DFT results

O$_3$PtSr$_2$ in Imm2; r2SCAN+rVV10; net spin moment: 0.00 μB per atom
Ba$_4$Sb$_2$Te in Cc; r2SCAN+rVV10; net spin moment: 0.00 μB per atom
I$_3$LiPb$_3$Se$_4$Si in P6$_3$; hybrid DFT (HSE06); net spin moment: 0.00 μB per atom
Mo$_3$O$_{12}$Y$_2$ in R$\bar{3}$c; DFT (r2SCAN); net spin moment: 0.00 μB per atom
PbTiO3 in Fd-3m; r2SCAN+U; net spin moment: 0.00 μB per atom
GeO$_6$Sr$_2$Zr in Ima2; DFT (r2SCAN); net spin moment: 0.00 μB per atom
In$_{15}$IrO$_{64}$SbV$_{15}$ in P1; DFT (r2SCAN); net spin moment: 0.00 μB per atom
L21 Fe$_2$SiTi; r2SCAN+rVV10; net spin moment: 0.00 μB per atom
ordered Mg$_{0.25}$Hg$_{0.25}$Cd$_{0.5}$S in I$\bar{4}$2m; HSEsol; net spin moment: 0.00 μB per atom
Co$_7$Pt in Fm$\bar{3}$m; DFT (r2SCAN); net spin moment: 1.73 μB per atom
Pt$_3$Y$_7$ in P6$_3$mc; DFT (r2SCAN); net spin moment: 0.25 μB per atom
H$_4$In$_3$O$_8$Tl in P$\bar{1}$; HSE06+D3; net spin moment: 0.00 μB per atom
Mg$_3$O$_4$V in Pm$\bar{3}$m; r2SCAN+U; net spin moment: 0.00 μB per atom
N$_4$W$_3$ in R$\bar{3}$m; r2SCAN+rVV10; net spin moment: 0.00 μB per atom
MnNi$_{31}$O$_{32}$ in P2/m; r2SCAN+U; net spin moment: 0.05 μB per atom
Ba$_6$CuO$_{24}$Sn$_8$Sr in Amm2; DFT-PBEsol (remark: the magnetic order is undecided); net spin moment: 0.03 μB per atom
La$_4$Ni$_3$ in I$\bar{4}$3d; DFT-PBEsol; net spin moment: 0.00 μB per atom
Mo$_3$O$_{24}$SeTl$_8$ in P1; DFT (r2SCAN); net spin moment: 0.00 μB per atom
S$_{24}$V$_{13}$ in P$\bar{3}$1m; DFT (r2SCAN) (remark: the magnetic order is undecided); net spin moment: 0.46 μB per atom
Al$_2$LiMg$_2$PTe$_4$ in C222$_1$; DFT (r2SCAN); net spin moment: 0.00 μB per atom
zinc-blende SZn; hybrid DFT (HSE06); net spin moment: 0.00 μB per atom
Al$_2$O$_6$Se in P4$_2$/mnm; DFT (r2SCAN); net spin moment: 0.00 μB per atom
S$_6$Ta$_2$W in P6$_3$/mcm; DFT-PBEsol; net spin moment: 0.00 μB per atom
Fe$_3$SbTi$_2$ in P$\bar{3}$m1; DFT-PBEsol; net spin moment: 0.17 μB per atom